DFT (r2SCAN) gives Li3CoO4 [Cmmm] (on the lattice of Li3IrO4) a maximum local spin moment of 1.373 μ_B.
PET-OMat-S (machine-learned potential) gives the zirconium tantalum titanium germanide ZrTaTi₂Ge₂ [P4mm] a B0 of 141 GPa.
LAK gives ScTi₅ intermetallic [P-62m] a density of states within about 0.2 eV of the Fermi energy of 0.819 states/eV per atom.
SOGGA gives RbVOBr4 [C2] (remark: doubtful) a conduction-band effective mass of 2.48 m₀.
DFT (PBEsol) gives the lutetium rhodium fluoride LuRhF₆ [R-3] (remark: doubtful: two programs disagree under PBEsol) a mean atomic volume of 15 Å^3/atom.
DFT (r2SCAN) predicts that 2H-YCuO2 [P63/mmc] (+1.6% biaxial strain in the (10-10) plane) (remark: without LO-TO splitting) has a top zone-centre optical mode of 706 cm^-1.
DFT (r2SCAN) predicts that PdPtAgZn intermetallic [I4/mmm] (remark: without LO-TO splitting) has a top zone-centre optical mode of 217 cm^-1.
DFT (PBEsol) predicts that the hafnium nickel nitride Hf₃NiN [Cmcm] has a mean atomic volume of 15 Å^3/atom.